First-principles data

| crystal | space group | method | result |
|---|---|---|---|
| AcBrF₂ | Cmcm, no. 63 | r2SCAN | number of electrons in occupied 2p states per F atom 5.4; mean energy of the filled fluorine 2p states measured from the valence band edge -3.79 eV |
| PbSiTe₃ | C2/m, no. 12 | r2SCAN+rVV10 | number of electrons in occupied 6s states per Pb atom 1.9; mean energy of the filled lead 6s states measured from the valence band edge -7.61 eV; number of electrons in occupied 6p states per Pb atom 1.8; number of electrons in occupied 3p states per Si atom 2.5; number of electrons in occupied 5s states per Te atom 1.8; mean energy of the filled tellurium 5s states measured from the valence band edge -10.59 eV |